r2SCAN+rVV10 run on a free-standing (010) film of 6 cation layers cut from non-polar orthorhombic (Pbcn) HfO2, indexed on a 4.9 × 5.7 × 5.2 Å cell, with 1 H2O taken up on each face per 25 Å² cell (remark: not checked against measurements; it may have no barrier to the lower form; sensitive to the arrangement of H; only metastable) finished: absolute electrostatic potential energy difference between the vacuum regions on either side of the slab = 0.00 eV, ionization energy shift with respect to the bare film (referenced to the bulk band edge, average of both faces) = -0.57 eV
HSE06-D3(BJ)//r2SCAN+rVV10 run on α-AlF3(01-12) with one added AlF3 unit, ligand transfer F* + BBr3 → Br* + BFBr2, which hands Br to the added Al atom (originally bonded to 5 F), 1.92 nm² cell (remark: r2SCAN+rVV10 missed its lab check on barriers; a more strongly bound state lies off this path; the barrier may be largely the molecule's release from another site) finished: overall barrier including desorption (largest rise from any state to a later one) = 0.87 eV